Computed values

## In2GaAs2Sb (100) surface (Imm2), 8.6 Å thick film
vdW-DF2 results
remark: doubtful: it includes the strain energy of another functional's geometry
surface energy: 0.41 J/m2

## HfMoN2 (hafnium molybdenum nitride) (P-6m2), (11-20) surface plane, 5.5 Å thick film
GGA-PBE results
surface energy: 0.96 J/m2